DFT results

rhombohedral MgCd2ZnTe4 [R3m]; r2SCAN; mean electron effective mass 0.12 m_e